hexagonal ordered Ti2CGe0.5Sn0.5 (space group No. 187)
functional: DFT (PBEsol)
D(E) averaged from about 0.4 eV below to about 0.4 eV above EF: 0.431 states/eV per atom

Ca6YSe8 (space group I4/mmm), Hf substituting for Ca, 1 in 12
functional: HSE06 hybrid DFT
D(E) averaged from about 0.4 eV below to about 0.4 eV above EF: 0.000 states/eV per atom

triclinic La6Sb2AsTe3 (space group No. 2), yttrium at the lanthanum position (YLa) (next to 2 As, 1 Sb and 3 Te), 1 in 18
functional: r2SCAN meta-GGA
D(E) averaged from about 0.4 eV below to about 0.4 eV above EF: 0.434 states/eV per atom

trigonal CrMoC2 (space group No. 164), neutral carbon-on-chromium antisite defect (CCr) (site 2 of 2), 32-atom cell
functional: HSE06 hybrid DFT
D(E) averaged from about 0.4 eV below to about 0.4 eV above EF: 0.328 states/eV per atom